First-principles data

Formula & Space group & System & Theory & Remark & Result \\
\hline
BiIn$_4$Te$_3$ & I4/mmm & interstitial Se atom & r2SCAN+rVV10 & with the framework broken & binding energy of a single interstitial Se atom -0.58 eV \\
Ta$_6$V$_7$ & R$\bar{3}$m & interstitial Se atom & r²SCAN & with the framework broken & binding energy of a single interstitial Se atom -1.28 eV \\
Ba$_5$Ga$_6$O$_{14}$ & Cmc2$_1$ & interstitial Se atom & r²SCAN & for that concentration alone & binding energy of a single interstitial Se atom -1.76 eV \\
Mn2Fe7 & P-3m1 & interstitial Se & r²SCAN & - & binding energy of a single interstitial Se atom -1.70 eV; relaxation volume Ω$_{rel}$ of an interstitial selenium atom 21.0 Å3; ΔM$_{tot}$ of the cell on adding one Se atom 1.47 Bohr magnetons \\